Computed values

Q: What does r²SCAN+rVV10+SOC give for LaRhGa3 (space group I4mm)?
A: The ΔHf is -0.77 eV atom⁻¹.

Task: estimate the SevenNet-0 (machine-learned potential) result for MgSiSe3 (space group R-3, #148).
Answer: ΔHf -0.57 eV atom⁻¹

Q: What does r²SCAN give for TiOs2Sn (space group Fm-3m, #225)?
A: The ΔHf is -0.32 eV atom⁻¹.

Q: What does r²SCAN give for AlInPBi (space group Pmm2, #25)?
A: The ΔHf is -0.19 eV atom⁻¹.

Q: What does AM05 give for ordered Cs0.5Rb1.5AuBi (space group Pm, #6) (remark: doubtful: it includes the strain energy of another functional's geometry)?
A: The ΔHf is -0.36 eV atom⁻¹.

Q: What does GGA-PBEsol give for InAl2NAs2 (space group Cm, #8)?
A: The ΔHf is -0.38 eV atom⁻¹.

Task: estimate the HSE result for ordered Ti0.75Hf0.25Zn (space group P4/mmm, #123).
Answer: ΔHf -0.17 eV atom⁻¹

Q: What does MS1 give for CaIrPtSi2 (space group I-4m2)?
A: The ΔHf is -0.83 eV atom⁻¹.

Task: estimate the HSE result for Ba2Rh2Al (space group R-3m, #166).
Answer: ΔHf -0.61 eV atom⁻¹

Task: estimate the rVV10 result for Ge2S3Se (space group Cm).
Answer: ΔHf -0.32 eV atom⁻¹

Q: What does GGA-PBEsol give for CaZn2Si (space group R-3m, #166)?
A: The ΔHf is -0.16 eV atom⁻¹.

Task: estimate the r²SCAN result for Y3RuNi2 (space group P4/mmm, #123).
Answer: ΔHf -0.36 eV atom⁻¹

Task: estimate the r²SCAN result for TiMoAgAl (space group Pmmm, #47).
Answer: ΔHf -0.14 eV atom⁻¹

Task: estimate the LAK result for Ag2CdGeS2Se2 (space group Fmm2, #42) (remark: doubtful: it includes the strain energy of another functional's geometry).
Answer: ΔHf -0.47 eV atom⁻¹

Task: estimate the vdW-DF2 result for BaSrV2O7 (space group C2, #5).
Answer: ΔHf -3.17 eV atom⁻¹

Q: What does GGA-PBEsol give for CuCNTe (space group R3m)?
A: The ΔHf is 0.38 eV atom⁻¹.

Task: estimate the r²SCAN result for Y3TaS7 (space group Cmcm).
Answer: ΔHf -1.92 eV atom⁻¹

Q: What does r²SCAN+D3(BJ) give for ordered In0.375Ga0.625P (space group P3m1, #156)?
A: The ΔHf is -0.42 eV atom⁻¹.

Q: What does GGA-PBEsol give for Cs2AgI (space group R3m, #160)?
A: The ΔHf is -0.70 eV atom⁻¹.

Task: estimate the GGA-PBEsol result for VZrCN (space group R3m, #160).
Answer: ΔHf -1.07 eV atom⁻¹

Task: estimate the MACE-MPA-0 (machine-learned potential) result for Ca2Mg2Ag3AuZn2 (space group C2, #5).
Answer: ΔHf -0.33 eV atom⁻¹

Q: What does SOGGA give for HfTi2InC (space group P4/mmm)?
A: The ΔHf is -0.59 eV atom⁻¹.

Task: estimate the revTPSS result for ordered BaAl2Si1.5Ge0.5 (space group P-4m2, #115).
Answer: ΔHf -0.32 eV atom⁻¹

Task: estimate the r²SCAN result for BaBiAsO6 (space group P312, #149).
Answer: ΔHf -1.68 eV atom⁻¹